| Formula | Method | Remark | Result |
|---|---|---|---|
| Al monomer at a B step, the kind with triangular microfacets, on Al(111) | transition-state theory on r²SCAN+rVV10 | this method missed its lab check on barriers | single-path rate of terrace migration by hopping at 25 °C 7.6e+10 s⁻¹; single-path rate of terrace migration by hopping at 100 °C 1.7e+11 s⁻¹ |
| single ruthenium adatom at a B step with a triangular microfacet on Ru(0001), with Si in every third edge site | transition-state theory on r²SCAN+rVV10 with PBEsol's prefactor | this method missed its lab check on barriers; functionals disagree on its spin; the slab's magnetism may be an artefact; the added element's arrangement is assumed | single-path rate of terrace migration by hopping at 25 °C 52 s⁻¹; single-path rate of terrace migration by hopping at 100 °C 7800 s⁻¹; single-path rate of terrace migration by hopping at 250 °C 2.4e+06 s⁻¹; single-path rate of terrace migration by hopping at 400 °C 5.6e+07 s⁻¹ |
| isolated Ag adatom at a close-packed step edge of W(110) | transition-state theory on RPBE with r²SCAN+rVV10's prefactor | the same calculation in r2SCAN+rVV10 missed its lab check on barriers; only a scale, as the barrier is under 3 kT | single-path rate of terrace migration by hopping at 400 °C 7.2e+10 s⁻¹ |
| isolated Cu adatom at an Sn-alloyed B-type step edge on Cu(111) (Sn in alternate edge sites) | transition-state theory on PBEsol with r²SCAN+rVV10's prefactor | the same calculation in r2SCAN+rVV10 missed its lab check on barriers; the adatom is metastable, as it's lower once it enters or rearranges the surface; the added element's arrangement is assumed; only a scale, as the barrier is under 3 kT | single-path rate of terrace migration by hopping at 25 °C 1.1e+11 s⁻¹; single-path rate of terrace migration by hopping at 100 °C 2e+11 s⁻¹; single-path rate of terrace migration by hopping at 250 °C 3.8e+11 s⁻¹; single-path rate of terrace migration by hopping at 400 °C 5.6e+11 s⁻¹ |
| isolated Ir adatom at an Zn-alloyed B-type step edge on Ir(111) (Zn in alternate edge sites) | transition-state theory on PBEsol with r²SCAN+rVV10's prefactor | the same calculation in r2SCAN+rVV10 missed its lab check on barriers; the adatom is metastable, as it's lower once it enters or rearranges the surface; the added element's arrangement is assumed | single-path rate of terrace migration by hopping at 25 °C 200000 s⁻¹; single-path rate of terrace migration by hopping at 100 °C 5.3e+06 s⁻¹; single-path rate of terrace migration by hopping at 250 °C 2.2e+08 s⁻¹; single-path rate of terrace migration by hopping at 400 °C 1.7e+09 s⁻¹ |
| Ag monomer at a B step, the kind with triangular microfacets, on Ag(111) | transition-state theory on PBEsol with r²SCAN+rVV10's prefactor | the same calculation in r2SCAN+rVV10 missed its lab check on barriers; only a scale, as the barrier is under 3 kT | single-path rate of terrace migration by hopping at 25 °C 9.5e+10 s⁻¹; single-path rate of terrace migration by hopping at 100 °C 1.6e+11 s⁻¹; single-path rate of terrace migration by hopping at 250 °C 3e+11 s⁻¹; single-path rate of terrace migration by hopping at 400 °C 4.1e+11 s⁻¹ |
| a single Rh adatom at an A step (with a square microfacet), with Ge in every second site of its edge, of Rh(111) | transition-state theory on RPBE with PBEsol's prefactor | the same calculation in r2SCAN+rVV10 missed its lab check on barriers; the adatom is metastable, as it's lower once it enters or rearranges the surface; the added element's arrangement is assumed; only a scale, as the barrier is under 3 kT | single-path rate of terrace migration by hopping at 400 °C 1.7e+11 s⁻¹ |
| a single Mo adatom at a B step (with a triangular microfacet) of Pt(111) | transition-state theory on PBEsol | the same calculation in r2SCAN+rVV10 missed its lab check on barriers; the adatom is metastable, as it's lower once it enters or rearranges the surface | single-path rate of terrace migration by hopping at 25 °C 5.6e+06 s⁻¹; single-path rate of terrace migration by hopping at 100 °C 8.8e+07 s⁻¹; single-path rate of terrace migration by hopping at 250 °C 2e+09 s⁻¹; single-path rate of terrace migration by hopping at 400 °C 1.2e+10 s⁻¹ |
| isolated Rh adatom at a close-packed step edge of Mo(110) | transition-state theory on PBEsol with r²SCAN+rVV10's prefactor | the same calculation in r2SCAN+rVV10 missed its lab check on barriers | single-path rate of terrace migration by hopping at 25 °C 1.0 s⁻¹; single-path rate of terrace migration by hopping at 100 °C 300 s⁻¹; single-path rate of terrace migration by hopping at 250 °C 190000 s⁻¹; single-path rate of terrace migration by hopping at 400 °C 6.8e+06 s⁻¹ |
| a single Pd adatom at an A step (with a square microfacet) of Pd(111) | transition-state theory on r²SCAN+rVV10 with PBEsol's prefactor | this method missed its lab check on barriers; the slab's magnetism may be an artefact; only a scale, as the barrier is under 3 kT | single-path rate of terrace migration by hopping at 250 °C 1e+11 s⁻¹; single-path rate of terrace migration by hopping at 400 °C 2e+11 s⁻¹ |
| Au monomer at a B step, the kind with triangular microfacets, on Au(111) | transition-state theory on r²SCAN+rVV10 | this method missed its lab check on barriers | single-path rate of terrace migration by hopping at 25 °C 2.9e+10 s⁻¹; single-path rate of terrace migration by hopping at 100 °C 6.2e+10 s⁻¹ |
| one Al adatom at the triangular-microfaceted B step of the Co(0001) surface | transition-state theory on r²SCAN+rVV10 with RPBE's prefactor | this method missed its lab check on barriers; only a scale, as the barrier is under 3 kT | single-path rate of terrace migration by hopping at 250 °C 1.2e+11 s⁻¹; single-path rate of terrace migration by hopping at 400 °C 2.2e+11 s⁻¹ |